Compound; Symmetry; Theory; Result
Hf2TiPd4Sb4; I-42m; r²SCAN; "first-neighbor distance r(Ti–Pd) 2.60 Å; first-neighbor distance r(Pd–Sb) 2.68 Å; first-neighbor distance r(Hf–Pd) 2.69 Å"
hexagonal Cu₁₅Ni; P6̄m2; r²SCAN; mean interband ε″ (800–2500 nm) 20